r2SCAN+U predicts that Ag2PdCr2O6 (C2/m, No. 12) has a conduction-band effective mass at 10° from the c axis of 0.81 mₑ, an electron effective mass along b of 1.7 mₑ and a CB effective mass m_e* at 10° from the a* direction of 1.8 mₑ.
r2SCAN+rVV10 predicts that Rb4PuO4 (C2/m) has an average volume per atom of 27.7 A^3/atom.
r²SCAN predicts that SrIrAl4 (Pmma, No. 51) has a compression modulus of 70 GPa.
r²SCAN gives Mg2Zr3NiIr2Al (Amm2, No. 38) a color coordinate L* of 80, an a* coordinate in CIELAB color space of -1, a CIELAB b* of 5 and a colour coordinate C* (CIELAB) of 5.